Sn3SSe2 in P-3m1, on the lattice of Pb3SSe2 | GGA-PBE | B_0: 36 GPa